DFT results

Ni3PtFe3 [R3m, no. 160], biaxially strained by -2.4% in the (0001) plane by DFT (PBE) => N(E) within ~0.2 eV of EF 0.878 states/eV per atom, spin polarization around the Fermi energy -60.36 %, highest spin magnetic moment among all atomic sites 2.710 μ_B, average in-plane normal stress (+ tensile, − compressive) -10.86 GPa
orthorhombic nickel monogermanide, -0.8% axial strain in the [100] direction by DFT (PBEsol) => N(E) within ~0.2 eV of EF 0.299 states/eV per atom, strain-induced change in total energy 0.572 meV per atom, uniaxial normal stress (compression negative) -1.255 GPa
TaCs2Cl6 [Fm-3m, no. 225] by DFT (PBEsol) => N(E) within ~0.2 eV of EF 0.909 states/eV per atom
RuGa [Pnma], on the lattice of AuGa by DFT (PBE) => N(E) within ~0.2 eV of EF 1.465 states/eV per atom